When a CaMgAgGa(110) slab (space group F-43m, #216) (12.2 Å thick film) is calculated with LDA, the density of electronic states g(E) within roughly 0.2 eV on either side of the Fermi level is 0.509 states/eV per atom.

We ran r2SCAN+SOC on Ti3TaIn2 (space group P-3m1, #164) and found that its density of electronic states g(E) within roughly 0.2 eV on either side of the Fermi level is 0.713 states/eV per atom.

When a Sc4Zn3Al(11-20) slab (space group R-3m, #166) (4.7 Å thick film) is calculated with r²SCAN, the density of electronic states g(E) within roughly 0.2 eV on either side of the Fermi level is 1.236 states/eV per atom.

We ran r2SCAN+D3(BJ) on a ZrPt7Ge2(100) slab (space group I4/mmm, #139) (6.0 Å thick film) and found that its density of electronic states g(E) within roughly 0.2 eV on either side of the Fermi level is 0.479 states/eV per atom.

When Hf2Zr7 (space group P-62m) is calculated with HSE12s, the density of electronic states g(E) within roughly 0.2 eV on either side of the Fermi level is 0.868 states/eV per atom.

We ran r²SCAN on a Cr2WMoN4(11-20) slab (space group P-6m2, #187) (7.0 Å thick film) (remark: doubtful) and found that its density of electronic states g(E) within roughly 0.2 eV on either side of the Fermi level is 0.355 states/eV per atom, its spin polarization around the Fermi energy is 33.59 % and its largest atomic spin magnetic moment is 2.926 Bohr magnetons.

When Nb2W4Mo3 (space group P-3m1) is calculated with WC, the density of electronic states g(E) within roughly 0.2 eV on either side of the Fermi level is 0.499 states/eV per atom.

When a Mg6PtAg2(10-11) slab (space group P-3m1, #164) (11.0 Å thick film) is calculated with PBEsol, the density of electronic states g(E) within roughly 0.2 eV on either side of the Fermi level is 0.441 states/eV per atom.

When TaWMo2C4 (space group P3m1, #156) is calculated with PBEsol, the density of electronic states g(E) within roughly 0.2 eV on either side of the Fermi level is 0.339 states/eV per atom, the arithmetic mean of the Voigt and Reuss shear moduli is 226.3 GPa, the Hill Young's modulus E_H is 562.4 GPa, the elastic stiffness constant C11 is 613.2 GPa, the elastic stiffness constant C12 is 249.0 GPa and the elastic stiffness constant C13 is 171.2 GPa.

When the (100) surface of TaVGe (space group P4/nmm) (7.1 Å film) is calculated with PBEsol, the density of electronic states g(E) within roughly 0.2 eV on either side of the Fermi level is 0.895 states/eV per atom.

We ran HISS on a Ba3Pd2Cu2(010) slab (space group C2/m, #12) (8.7 Å thick film) and found that its density of electronic states g(E) within roughly 0.2 eV on either side of the Fermi level is 0.502 states/eV per atom.

When Ti4PtZn (space group P4/mmm) is calculated with LDA, the density of electronic states g(E) within roughly 0.2 eV on either side of the Fermi level is 0.755 states/eV per atom.

We ran HSEsol on a (11-20)-oriented slab of Sc2InS (thickness t ≈ 9 Å (ordered-cell indices), Te substitution at the outermost S sites) and found that its density of electronic states g(E) within roughly 0.2 eV on either side of the Fermi level is 0.516 states/eV per atom.

We ran HSE06 on a CoPt2Ni(100) slab (space group I4/mmm, #139) (9.4 Å thick film) (remark: doubtful: the cells may be in different spin or electronic states, so their differences needn't come from the stated change) and found that its density of electronic states g(E) within roughly 0.2 eV on either side of the Fermi level is 0.266 states/eV per atom, its spin polarization around the Fermi energy is -12.70 % and its largest atomic spin magnetic moment is 2.539 Bohr magnetons.

We ran PBEsol on a (001)-oriented slab of La4GeSb (approximately 9 Å thick, indexed in the unit cell of the ordered structure) and found that its density of electronic states g(E) within roughly 0.2 eV on either side of the Fermi level is 1.439 states/eV per atom.

When tetragonal chromium monoboride (space group I41/amd, #141) is calculated with r²SCAN, the density of electronic states g(E) within roughly 0.2 eV on either side of the Fermi level is 0.486 states/eV per atom.

We ran MS-B86bl on a LuPb2(101) slab (space group I4/mmm, #139) (14.5 Å thick film) and found that its density of electronic states g(E) within roughly 0.2 eV on either side of the Fermi level is 0.740 states/eV per atom.

We ran HSE06 on an AgCu3Al2(11-20) slab (space group P3m1, #156) (8.2 Å thick film) and found that its density of electronic states g(E) within roughly 0.2 eV on either side of the Fermi level is 0.239 states/eV per atom.

When Pd4Cu3Sn2 (space group C2/m, #12) is calculated with r²SCAN, the density of electronic states g(E) within roughly 0.2 eV on either side of the Fermi level is 0.278 states/eV per atom.

We ran HSE06 on a (110) film of YAlSi (about 7 Å thick (on the ordered crystal's own axes), with Cd for the outermost Al) and found that its density of electronic states g(E) within roughly 0.2 eV on either side of the Fermi level is 0.406 states/eV per atom.

When an Ir6Zn5Ge(010) slab (space group Cmmm, #65) (19.1 Å thick film) is calculated with PBEsol, the density of electronic states g(E) within roughly 0.2 eV on either side of the Fermi level is 0.534 states/eV per atom.

When an Ag2CuSn(100) slab (space group Pmmn, #59) (6.9 Å thick film) is calculated with PBEsol (remark: doubtful), the density of electronic states g(E) within roughly 0.2 eV on either side of the Fermi level is 0.313 states/eV per atom.

We ran LDA on a two-dimensional crystal of Ti2SbTe2 (space group R-3m, #166) (2L) and found that its density of electronic states g(E) within roughly 0.2 eV on either side of the Fermi level is 0.631 states/eV per atom.

We ran HSE06 on Ca2Cu2Ga (space group C2/c, #15) and found that its density of electronic states g(E) within roughly 0.2 eV on either side of the Fermi level is 0.456 states/eV per atom.

We ran HSE06 on NiAuZn3 (space group P21/m, #11) and found that its density of electronic states g(E) within roughly 0.2 eV on either side of the Fermi level is 0.214 states/eV per atom.

We ran MVS on Nb3Cu2 (space group I4/mmm, #139) and found that its density of electronic states g(E) within roughly 0.2 eV on either side of the Fermi level is 0.590 states/eV per atom.

When a TiTaMoAl(110) slab (space group P4mm, #99) (4.6 Å thick film) is calculated with GAM, the density of electronic states g(E) within roughly 0.2 eV on either side of the Fermi level is 1.151 states/eV per atom.

When a PdAg2(001) slab (space group Pnma, #62) (18.1 Å thick film) is calculated with LDA, the density of electronic states g(E) within roughly 0.2 eV on either side of the Fermi level is 0.349 states/eV per atom.

We ran r²SCAN on the (110) surface of LaUAs2 (space group P4/mmm) (5.9 Å film) and found that its density of electronic states g(E) within roughly 0.2 eV on either side of the Fermi level is 0.419 states/eV per atom, its spin polarization around the Fermi energy is 85.68 % and its largest atomic spin magnetic moment is 2.672 Bohr magnetons.

When the (100) surface of CoPdSi (space group P4/nmm) (14.0 Å film) is calculated with BEEF-vdW, the density of electronic states g(E) within roughly 0.2 eV on either side of the Fermi level is 0.811 states/eV per atom, the spin polarization around the Fermi energy is -33.52 % and the largest atomic spin magnetic moment is 0.996 Bohr magnetons.

When Ti4CrAlC2 (space group P-6m2) is calculated with PBEsol, the density of electronic states g(E) within roughly 0.2 eV on either side of the Fermi level is 0.504 states/eV per atom, the spin polarization around the Fermi energy is 33.75 %, the arithmetic mean of the Voigt and Reuss shear moduli is 93.84 GPa, the Hill Young's modulus E_H is 231.7 GPa, the elastic stiffness constant C11 is 311.0 GPa and the elastic stiffness constant C12 is 81.48 GPa.

When an Y4BiTe3(100) slab (space group I4/mmm, #139) (15.3 Å thick film) is calculated with HSE12s, the density of electronic states g(E) within roughly 0.2 eV on either side of the Fermi level is 0.417 states/eV per atom.